Calculated properties

When monoclinic TiLiKO3 [C2/c] is calculated with HSE06, the calculated bandgap is 5.3 eV.
We ran r2SCAN on orthorhombic HfPtO4 [Cmmm] and found that its calculated bandgap is 0.9 eV.
We ran HSE06 on monoclinic SrTl3Cl5 [Cm] and found that its calculated bandgap is 3.9 eV.
We ran HSE06 on orthorhombic ZrAgCsSe3 [Cmcm] and found that its calculated bandgap is 1.1 eV.